TaSi2 in P6222, dissolved Ir, rich limits set by the pure elements or spontaneous vacancies, ignoring other compounds | PBEsol on r²SCAN geometries (remark: the same calculation in r2SCAN missed its lab check) | equilibrium activation energy of diffusion by Si vacancies, from its most stable site (Ta-rich) 2.11 eV | equilibrium activation energy of diffusion by Si vacancies, from its most stable site (Si-rich) 4.56 eV